DFT results

Be-doped rock-salt MgO (2 Be replacing Mg in 16 formula units) (epitaxial (111) film, in-plane biaxial strain of +1%, single quasirandom supercell with P1 symmetry, a ≤ b ≤ c in pseudocubic notation) was studied in LDA (remark: not checked against measurements; includes local shifts around the defects), where its mean polar displacement of Mg along a equals 0.026 Å, its mean polar displacement of Mg along b equals 0.026 Å, its mean polar displacement of Mg along c equals 0.012 Å and its ionic polarization from formal charges equals 19.6 μC/cm².

Within LDA, Be-doped rock-salt MgO (1 Be replacing Mg in 16 formula units) (stress-free R3m crystal, a ≤ b ≤ c along the pseudocubic cell edges) (remark: not checked against measurements; includes local shifts around the defects) is found to have a mean polar displacement of Mg along a of 0.016 Å, a mean polar displacement of Mg along b of 0.016 Å, a mean polar displacement of Mg along c of 0.016 Å and an ionic polarization from formal charges of 10.5 μC/cm².

a (001)-oriented rock-salt MgO/BeO superlattice (alternating 5 and 1 cation layers, zero stress, space group P21, pseudocubic axes with a ≤ b) was studied in r2SCAN+rVV10 (remark: not checked against measurements; functionals give different space groups), where its mean polar displacement of Mg along a equals 0.000 Å, its mean polar displacement of Mg along b equals 0.048 Å, its mean polar displacement of Mg along c equals 0.000 Å and its ionic polarization from formal charges equals 18.2 μC/cm².

Within LDA, rock-salt MgO with 4 Be for Mg in 16 formula units (one quasi-random cell, stress-free, space group P1, pseudocubic axes a ≤ b ≤ c) (remark: not checked against measurements; includes local shifts around the defects) is found to have a mean polar displacement of Mg along a of 0.043 Å, a mean polar displacement of Mg along b of 0.047 Å, a mean polar displacement of Mg along c of 0.068 Å and an ionic polarization from formal charges of 49.7 μC/cm².

a (001)-oriented rock-salt MgO/BeO superlattice (3 and 1 cation planes in turn, stress-free, space group Pmc21, pseudocubic axes a ≤ b) was studied in LDA (remark: not checked against measurements; functionals give different space groups), where its mean polar displacement of Mg along a equals 0.000 Å, its mean polar displacement of Mg along b equals 0.081 Å, its mean polar displacement of Mg along c equals 0.000 Å and its ionic polarization from formal charges equals 27.6 μC/cm².